Mg3Rh2Al7 in C2/c
functional: DFT (r2SCAN)
calculated band gap: 0.00 eV